Within HSE06, GeSn3Te3Se (space group Amm2) is found to have a ΔHf of -0.23 eV atom⁻¹. Sr5MgSe4S2 (space group C2/m) was studied in PET-MAD-S 1.6 (machine-learned potential), where its ΔHf equals -2.24 eV atom⁻¹. HfSnO (space group P3m1) was studied in PBEsol, where its ΔHf equals -1.57 eV atom⁻¹. Within HSE06, In2Ga3P3Bi2 (space group R3m) is found to have a ΔHf of -0.15 eV atom⁻¹.